DFT results

Q: What does DFT-r2SCAN give for Nd3CuSiS7 in P63?
A: The max. EO coefficient rij is 1.17 pm/V, the max. electro-optic FOM (n³r) is 19.5 pm/V and the maximum electro-optic figure of merit n³r/ε (ε along the field) is 1.26 pm/V.

Task: estimate the DFT-r2SCAN result for K6Ge2O7 in P21/c.
Answer: max. EO coefficient rij 0.00 pm/V, max. electro-optic FOM (n³r) 0.00 pm/V and maximum electro-optic figure of merit n³r/ε (ε along the field) 0.00 pm/V

Q: What does DFT-r2SCAN give for YHfF7 in P21?
A: The max. EO coefficient rij is 0.50 pm/V, the max. electro-optic FOM (n³r) is 1.61 pm/V and the maximum electro-optic figure of merit n³r/ε (ε along the field) is 0.21 pm/V.

Q: What does DFT-r2SCAN give for Cd2BeO3 in Cmc21?
A: The max. EO coefficient rij is 3.25 pm/V, the max. electro-optic FOM (n³r) is 32.0 pm/V and the maximum electro-optic figure of merit n³r/ε (ε along the field) is 2.27 pm/V.

Task: estimate the DFT-r2SCAN result for GeSiO4 in P3121.
Answer: max. EO coefficient rij 0.70 pm/V, max. electro-optic FOM (n³r) 2.96 pm/V and maximum electro-optic figure of merit n³r/ε (ε along the field) 0.58 pm/V

Q: What does r2SCAN and r2SCAN+rVV10 give for TlNbOBr4 in C2?
A: The max. EO coefficient rij is 10.9 pm/V, the max. electro-optic FOM (n³r) is 130 pm/V and the maximum electro-optic figure of merit n³r/ε (ε along the field) is 10.7 pm/V.

Task: estimate the DFT-r2SCAN result for zinc-blende CdS in F-43m.
Answer: max. EO coefficient rij 3.93 pm/V, max. electro-optic FOM (n³r) 50.6 pm/V, maximum electro-optic figure of merit n³r/ε (ε along the field) 5.57 pm/V and refractive index 2.344
Experiment gives it a refractive index of 2.5 (hawleyite, at 589 nm).

Q: What does DFT-r2SCAN give for SrPbGeO4 in P212121?
A: The max. EO coefficient rij is 1.80 pm/V, the max. electro-optic FOM (n³r) is 14.1 pm/V and the maximum electro-optic figure of merit n³r/ε (ε along the field) is 0.76 pm/V.

Q: What does DFT-r2SCAN give for CuBeGaSe3 in Cm?
A: The max. EO coefficient rij is 3.14 pm/V, the max. electro-optic FOM (n³r) is 67.3 pm/V and the maximum electro-optic figure of merit n³r/ε (ε along the field) is 6.96 pm/V.

Q: What does r2SCAN and r2SCAN+rVV10 give for MgGa2TeSe3 in P1?
A: The max. EO coefficient rij is 5.43 pm/V, the max. electro-optic FOM (n³r) is 89.4 pm/V and the maximum electro-optic figure of merit n³r/ε (ε along the field) is 9.61 pm/V.

Task: estimate the DFT-r2SCAN result for CeHf7O16 in P1.
Answer: max. EO coefficient rij 6.67 pm/V, max. electro-optic FOM (n³r) 73.3 pm/V and maximum electro-optic figure of merit n³r/ε (ε along the field) 2.82 pm/V

Q: What does r2SCAN and r2SCAN+rVV10 give for Au2O(SeO3)2 in Pba2?
A: The max. EO coefficient rij is 1.57 pm/V, the max. electro-optic FOM (n³r) is 15.3 pm/V and the maximum electro-optic figure of merit n³r/ε (ε along the field) is 2.86 pm/V.

Q: What does r2SCAN and r2SCAN+rVV10 give for Mg2Cd3Se5 in I-4m2?
A: The max. EO coefficient rij is 3.02 pm/V, the max. electro-optic FOM (n³r) is 37.9 pm/V and the maximum electro-optic figure of merit n³r/ε (ε along the field) is 4.54 pm/V.

Task: estimate the r2SCAN and r2SCAN+rVV10 result for W2SeS3 in Pm.
Answer: max. EO coefficient rij 0.83 pm/V, max. electro-optic FOM (n³r) 27.5 pm/V and maximum electro-optic figure of merit n³r/ε (ε along the field) 2.06 pm/V

Task: estimate the DFT-r2SCAN result for strontium aluminate in C2.
Answer: max. EO coefficient rij 1.92 pm/V, max. electro-optic FOM (n³r) 8.67 pm/V and maximum electro-optic figure of merit n³r/ε (ε along the field) 0.95 pm/V

Q: What does DFT-r2SCAN give for InGa3N4 in P-43m?
A: The max. EO coefficient rij is 0.93 pm/V, the max. electro-optic FOM (n³r) is 14.2 pm/V, the maximum electro-optic figure of merit n³r/ε (ε along the field) is 1.30 pm/V and the refractive index is 2.48.

Task: estimate the r2SCAN and r2SCAN+rVV10 result for MgGa2Te4 in I-4.
Answer: max. EO coefficient rij 5.96 pm/V, max. electro-optic FOM (n³r) 129 pm/V and maximum electro-optic figure of merit n³r/ε (ε along the field) 12.6 pm/V

Q: What does DFT-r2SCAN give for Sr2Zn2O2TeSe in P3m1?
A: The max. EO coefficient rij is 2.74 pm/V, the max. electro-optic FOM (n³r) is 24.7 pm/V and the maximum electro-optic figure of merit n³r/ε (ε along the field) is 2.56 pm/V.

Task: estimate the r2SCAN and r2SCAN+rVV10 result for GaSiAsSe in P3m1.
Answer: max. EO coefficient rij 0.54 pm/V, max. electro-optic FOM (n³r) 12.3 pm/V and maximum electro-optic figure of merit n³r/ε (ε along the field) 1.34 pm/V

Task: estimate the DFT-r2SCAN result for IrSbS in Pca21.
Answer: max. EO coefficient rij 0.60 pm/V, max. electro-optic FOM (n³r) 32.5 pm/V and maximum electro-optic figure of merit n³r/ε (ε along the field) 1.75 pm/V

Task: estimate the DFT-r2SCAN result for PrBS3 in Pna21.
Answer: max. EO coefficient rij 4.76 pm/V, max. electro-optic FOM (n³r) 74.9 pm/V and maximum electro-optic figure of merit n³r/ε (ε along the field) 4.83 pm/V

Q: What does r2SCAN and r2SCAN+rVV10 give for Mg3BiSb in P3m1?
A: The max. EO coefficient rij is 0.22 pm/V, the max. electro-optic FOM (n³r) is 10.0 pm/V and the maximum electro-optic figure of merit n³r/ε (ε along the field) is 0.38 pm/V.

Q: What does r2SCAN and r2SCAN+rVV10 give for HgIn4P4S in R3m?
A: The max. EO coefficient rij is 7.30 pm/V, the max. electro-optic FOM (n³r) is 212 pm/V and the maximum electro-optic figure of merit n³r/ε (ε along the field) is 14.2 pm/V.

Task: estimate the r2SCAN and r2SCAN+rVV10 result for Mg3Si2O5(OH)4 in P31m.
Answer: max. EO coefficient rij 2.28 pm/V, max. electro-optic FOM (n³r) 8.69 pm/V and maximum electro-optic figure of merit n³r/ε (ε along the field) 2.15 pm/V

Task: estimate the r2SCAN and r2SCAN+rVV10 result for Ba4PdP2 in I-42d.
Answer: max. EO coefficient rij 1.88 pm/V, max. electro-optic FOM (n³r) 56.3 pm/V and maximum electro-optic figure of merit n³r/ε (ε along the field) 1.85 pm/V

Task: estimate the DFT-r2SCAN result for AgCu2PS4 in I-42m.
Answer: max. EO coefficient rij 2.54 pm/V, max. electro-optic FOM (n³r) 57.6 pm/V and maximum electro-optic figure of merit n³r/ε (ε along the field) 5.77 pm/V

Q: What does DFT-r2SCAN give for pentacalcium trialuminate in Cmc21?
A: The max. EO coefficient rij is 0.64 pm/V, the max. electro-optic FOM (n³r) is 3.19 pm/V and the maximum electro-optic figure of merit n³r/ε (ε along the field) is 0.31 pm/V.

Task: estimate the DFT-r2SCAN result for Ge3(PO4)F3 in P1.
Answer: max. EO coefficient rij 4.99 pm/V, max. electro-optic FOM (n³r) 24.6 pm/V and maximum electro-optic figure of merit n³r/ε (ε along the field) 3.06 pm/V

Task: estimate the DFT-r2SCAN result for BaPdWO6 in P312.
Answer: max. EO coefficient rij 1.85 pm/V, max. electro-optic FOM (n³r) 24.3 pm/V and maximum electro-optic figure of merit n³r/ε (ε along the field) 1.46 pm/V

Q: What does DFT-r2SCAN give for Pb3ZrTi2O9 in Cm?
A: The max. EO coefficient rij is 39.3 pm/V, the max. electro-optic FOM (n³r) is 554 pm/V and the maximum electro-optic figure of merit n³r/ε (ε along the field) is 8.14 pm/V.

Q: What does DFT-r2SCAN give for Ba4Ti11O26 in P1?
A: The max. EO coefficient rij is 11.3 pm/V, the max. electro-optic FOM (n³r) is 117 pm/V and the maximum electro-optic figure of merit n³r/ε (ε along the field) is 2.34 pm/V.

Task: estimate the DFT-r2SCAN result for lanthanum disilicate in P1.
Answer: max. EO coefficient rij 1.51 pm/V, max. electro-optic FOM (n³r) 9.79 pm/V and maximum electro-optic figure of merit n³r/ε (ε along the field) 0.73 pm/V